{"formula": "the product complex of the gas-phase ligand exchange Ti(CH3)I3 + Al(CH3)3 → Ti(CH3)2I2 + Al(CH3)2I", "case": "singlet", "xc": "ωB97X-D3(BJ)", "distance between the Al and I atoms that become bonded in the reaction [Å]": 2.63, "bond order (Mayer) of the Al–I bond formed on going from reactants to products": 0.60}